DFT results

ordered ReSe0.5Te1.5 (space group P-1), neutral oxygen at an interstitial site (O_i), 36-atom simulation cell, with respect to the elemental phases by r²SCAN (remark: doubtful: it includes the strain energy of another functional's geometry) => formation energy E_f -0.42 eV
CsKZnSn (space group P21/m), neutral Sn vacancy, 32-atom cell, from the pure elements by vdW-DF2 (remark: doubtful: it includes the strain energy of another functional's geometry) => formation energy E_f 1.87 eV
tin silicide Sn5Si7 (space group Pmm2), neutral silicon vacancy (V_Si) (site 4 of 7), Sn-rich environment, 24 atoms per supercell by r²SCAN => formation energy E_f 2.66 eV
In3GaAs4 (space group P3m1), neutral In-on-As antisite (site 1 of 4), 32-atom cell, from the pure elements by r²SCAN (remark: doubtful) => formation energy E_f 2.02 eV
YNb2Ru3 (space group P4/mmm), neutral Nb interstitial, 24-atom cell, from the pure elements by PBEsol => formation energy E_f 5.87 eV
intermetallic CoNiCu2 (space group R3m), neutral copper antisite on the nickel site (Cu_Ni), 36-atom simulation cell, with respect to the elemental phases by PBEsol => formation energy E_f 0.20 eV
H2MnSeO5 (space group C2/c), neutral Mn-on-Se antisite, 36-atom cell, from the pure elements by PBEsol (remark: not the ground state) => formation energy E_f -2.94 eV
rubidium lithium titanium chloride Rb2LiTiCl6 (space group P-3m1), neutral rubidium vacancy (V_Rb), 30-atom simulation cell, with respect to the elemental phases by PBEsol => formation energy E_f 2.54 eV
ordered In1.5Al2.5N3P (space group P3m1), neutral aluminum vacancy (V_Al) (site 1 of 5), 64-atom simulation cell, with respect to the elemental phases by PET-OMat-S (machine-learned potential) => formation energy E_f 4.86 eV
La5Sn3Cl (space group P63/mcm), neutral N interstitial, 36-atom cell, from the pure elements by PET-OMAD-S (machine-learned potential) => formation energy E_f -1.27 eV
HfK2PoO6 (space group Fm-3m), neutral hafnium antisite on the potassium site (Hf_K), 30-atom simulation cell, with respect to the elemental phases by r²SCAN (remark: doubtful) => formation energy E_f -2.11 eV
barium lutetium bismuth oxide Ba2LuBiO6 (space group C2/m), neutral barium vacancy (V_Ba), 30-atom simulation cell, with respect to the elemental phases by r²SCAN => formation energy E_f 9.84 eV
MgCd2Zn4O7 (space group Cm), neutral Cd vacancy (site 2 of 2), 42-atom cell, from the pure elements by BEEF-vdW (remark: doubtful: it includes the strain energy of another functional's geometry) => formation energy E_f 2.71 eV
Ti2TaSb (space group P42/mmc), neutral Sb-on-Ta antisite, 32-atom cell, from the pure elements by MACE-MPA-0 (machine-learned potential) => formation energy E_f 0.92 eV
Pd3ZrGe3Si (space group Pm), neutral zirconium vacancy (V_Zr), 32-atom simulation cell, with respect to the elemental phases by r²SCAN+SOC (remark: doubtful: it includes the strain energy of another functional's geometry) => formation energy E_f 2.09 eV
lanthanum bismuth aluminum oxide LaBiAl2O6 (space group R3), neutral oxygen vacancy (V_O) (site 2 of 2), 40-atom simulation cell, with respect to the elemental phases by PBEsol => formation energy E_f 5.02 eV
intermetallic TiMo5Al2 (space group P-4m2), neutral titanium antisite on the aluminum site (Ti_Al), 32-atom simulation cell, with respect to the elemental phases by HSE06 (remark: doubtful: it includes the strain energy of another functional's geometry) => formation energy E_f 0.73 eV
Na2SrPbCl6 (space group R3), neutral Na vacancy (site 1 of 2), 40-atom cell, from the pure elements by MACE-MPA-0+D3(BJ) (machine-learned potential) => formation energy E_f 3.41 eV
SiBi3O7 (space group P6_3), neutral oxygen vacancy (V_O) (3-fold site), 44-atom simulation cell, with respect to the elemental phases by LDA (remark: doubtful: it includes the strain energy of another functional's geometry) => formation energy E_f 0.51 eV
intermetallic ZrPd6Ga (space group P4/mmm), neutral palladium antisite on the gallium site (Pd_Ga), 32-atom simulation cell, with respect to the elemental phases by r²SCAN => formation energy E_f 2.13 eV
SrPt2ZnIn (space group I-4m2), neutral Pt vacancy, 25-atom cell, from the pure elements by HSE06 (remark: doubtful: it includes the strain energy of another functional's geometry) => formation energy E_f 1.76 eV
Mg2Cd2S3Se (space group Cmmm), neutral H interstitial, 32-atom cell, from the pure elements by r²SCAN => formation energy E_f 1.53 eV
ordered In0.75Al0.25As0.75Sb0.25 (space group Pmm2), neutral indium vacancy (V_In) (next to 3 As and 1 Sb), 32-atom simulation cell, with respect to the elemental phases by HSE06 (remark: doubtful: it includes the strain energy of another functional's geometry) => formation energy E_f 4.00 eV
scandium hafnium nitride Sc2Hf2N3 (space group P-1), neutral hafnium vacancy (V_Hf), 28-atom simulation cell, with respect to the elemental phases by BLYP (remark: doubtful: it includes the strain energy of another functional's geometry) => formation energy E_f 2.62 eV